Within HSE06 (partly with r2SCAN force constants) + T-matrix and Boltzmann transport, a Zr_B center in cubic AsB (charge state +1, off-center Zr, free-carrier scattering neglected) (remark: the same calculation in r2SCAN missed its lab check on dopants that give free carriers; from a small supercell, whose images affect the defect strongly) is found to have a number density of defects degrading the 300 K lattice thermal conductivity by 10% of 2.5e+17 cm⁻³ and a number density of defects degrading the 300 K lattice thermal conductivity by 50% of 2.6e+18 cm⁻³.
Within PBEsol, LuIrSi (Pnma) (r2SCAN structure, axes b < a < c) is found to have a (ρ₀λ)_a, constant mean free path of 39.3 ×10⁻¹⁶ Ω m², a product of bulk resistivity and electron mean free path for current along b, with constant mean free path of 22.9 ×10⁻¹⁶ Ω m², a resistivity–mean free path product for transport along c, constant-λ approximation of 30.0 ×10⁻¹⁶ Ω m² and a ρ·λ (constant-MFP model, with ρ taken as 3/Tr σ) of 29.3 ×10⁻¹⁶ Ω m².
Within PBEsol on r2SCAN geometries, a Ru_Si center in Si₃Ti₅ (P6₃/mcm, #193) (rich limits from the elemental reference phases or the onset of spontaneous vacancy formation, neglecting secondary compound phases) (remark: not checked against measurements) is found to have a Ru impurity formation energy in the Ti-rich limit, referenced to bulk Ru of -0.26 eV and a Ru impurity formation energy in the Si-rich limit, referenced to bulk Ru of 1.97 eV.
Within optB86b-vdW on r2SCAN geometries, a Li_Ru center in Ru (P6₃/mmc, #194) (remark: not checked against measurements) is found to have a heat of solution of Li from bulk lithium of 1.08 eV.